Within PBE0@PBE, NaTlO (P63mc) is found to have a calculated E$_{g}$^dir of 3.377 eV.